Simulation summary

At the ωB97M-V/SMD//B3LYP-D4 with no outer waters level, aqueous-phase [RuO(H2O)5]2+ (octahedral, triplet) shows a Wiberg bond index between ruthenium and the oxo oxygen of 1.69, a lowest Ru–O(H2O) WBI of 0.20 and a maximum ruthenium–water bond order (Wiberg) of 0.34.
At the ωB97M-V/SMD//B3LYP-D4 with no outer waters level, aqueous-phase [RuO2(H2O)4]2+ (octahedral, triplet) shows a Wiberg bond index between ruthenium and the oxo oxygen of 1.61, a lowest Ru–O(H2O) WBI of 0.21 and a maximum ruthenium–water bond order (Wiberg) of 0.35.